First-principles data

Within r²SCAN+U, NpK3Cl6 (P21/c, no. 14) is found to have a calculated minimum vertical gap between the valence and conduction bands of 2.85 eV and a calculated band gap with SOC of 2.70 eV. Within r²SCAN+rVV10, SnMnHgCuSe4 (I-4, no. 82) is found to have a ΔHf of -0.40 eV/atom. Within r²SCAN, NaCaSiO4H (P21, no. 4) is found to have an average Bader volume of Na of 8.6 Å^3, an average Bader volume of Ca of 11.9 Å^3, an average Bader volume of H of 1.3 Å^3, an average Bader volume of Si of 2.9 Å^3 and an average Bader volume of O of 17.0 Å^3. Within r²SCAN, Pd8Mn2Te (C2/m, no. 12) is found to have an elastic shear modulus of 41.5 GPa, a Young's modulus E of 114 GPa, a Poisson coefficient of 0.37, a crystal density of 10.6 g/cc, a bulk modulus (K) of 149 GPa and an elastic anisotropy index Aᵁ of 1.5. GdYRu2Si4 (Pm) was studied in r²SCAN, where its magnetic moment equals 0.90 Bohr magnetons per atom. Within r²SCAN+U, Ca3V10O25 (P1) is found to have a ΔHf of -2.60 eV/atom. Dy2Au2Sn (P42/mnm) was studied in r²SCAN, where its absorption cross section per unit volume of a small sphere in water from 400 to 700 nm equals 16 μm²/μm³ and its absorption cross section per unit volume of a small sphere in water from 700 to 1350 nm equals 4.1 μm²/μm³. Within r²SCAN shifted to the HSE06 gap, OsLaBa2O6 (C2/m, no. 12) is found to have a refractive index extrapolated to infinite wavelength of 2.19, an electronic dielectric constant of 4.79, an optical constant n at 589 nm of 2.31, a Δn (long-wavelength limit) of 0.045, a Δn(589 nm) of 0.085 and a lowest photon energy with direct absorption coefficient α_dir ≥ 1 μm⁻¹ of 2.83 eV.